{"formula": "gas-phase dissociation PMe2(iPr)⁺ → PMe(iPr)⁺ + CH3", "xc": "ωB97M-V//ωB97X-D3(BJ)", "remark": "not checked against measurements", "dissociation energy at 0 K [eV]": 2.77}
{"formula": "the gas-phase dissociation SiCl3(Me-amd)⁺ → SiCl3⁺ + Me-amd", "case": "Me-amd: N,N'-dimethylacetamidinato", "xc": "ωB97M-V//ωB97X-D3(BJ)", "remark": "not checked against measurements", "dissociation energy at 0 K [eV]": 3.68}
{"formula": "the gas-phase dissociation InF2Cl⁺ → InFCl⁺ + F", "xc": "ωB97M-V//ωB97X-D3(BJ)", "remark": "not checked against measurements", "dissociation energy at 0 K [eV]": 1.19}
{"formula": "the gas-phase dissociation Mo(MeCp)(CO)2(NO)⁺ → Mo(MeCp)(CO)(NO)⁺ + CO", "xc": "ωB97M-V//ωB97X-D3(BJ)", "remark": "not checked against measurements; far from the other functionals; the double hybrid and the other functionals disagree", "dissociation energy at 0 K [eV]": 1.65}
{"formula": "SiH2CH2⁺ + H dissociation channel of the isolated, rearranged CH2SiH3⁺ ion", "case": "parent molecule: silylmethyl radical", "xc": "ωB97M-V//ωB97X-D3(BJ)", "remark": "not checked against measurements", "dissociation energy at 0 K [eV]": 4.13}
{"formula": "anion dissociation (AlF2I⁻ → AlFI⁻ + F, gas phase)", "xc": "ωB97M-V//ωB97X-D3(BJ)", "remark": "not checked against measurements", "dissociation energy at 0 K [eV]": 5.21}
{"formula": "the gas-phase dissociation TiOF2⁻ → TiF2 + O⁻", "xc": "ωB97M-V//ωB97X-D3(BJ)", "remark": "not checked against measurements; unsure, as CCSD(T) disagrees", "dissociation energy at 0 K [eV]": 6.96}
{"formula": "the gas-phase dissociation ZrCl3(OCH2CF3)⁺ (rearranged) → ZrCl2(OCH2CF3)⁺ (rearranged) + Cl", "xc": "ωB97M-V//ωB97X-D3(BJ)", "remark": "not checked against measurements", "dissociation energy at 0 K [eV]": 1.22}